Ru3Zr2Y [No. 123], 99Ru Mössbauer resonance; r²SCAN; mean IS (vs. metallic Ru) -0.09 mm/s
C14H18Cl2HgN2 [No. 117]; HSE; calculated direct gap Eg^dir 4.35 eV; calculated Eg^SOC 4.05 eV; calculated min. direct gap (incl. SOC) 4.30 eV